Simulation summary

Q: What does DD-PBE0 on HSE06 geometries give for In on Ga's site next to a vacancy of N in wurtzite GaN in P63mc (charge 0, spin 1/2, about Cs symmetry, nucleus: Ga with 4 N at 1.93 to 1.95 Å, 3.14 Å from the atom with the most spin)?
A: The nuclear quadrupole coupling constant (NQCC) of gallium-69 is 3.04 MHz and the spin density integrated over the atom's Voronoi cell is 0.012 electrons.

Q: What does PBEsol on HSE06 geometries give for an Ag-for-Ga substitution (AgGa) in monoclinic Ga2O3 (charge +1, spin 1/2, on the Ga site with 6 O at a mean 2.00 Å, about C1 symmetry, nucleus: Ga with 6 O at 1.93 to 2.04 Å, 4.97 Å from the atom with the most spin)?
A: The nuclear quadrupole coupling constant (NQCC) of gallium-69 is 10.3 MHz and the spin density integrated over the atom's Voronoi cell is -0.001 electrons.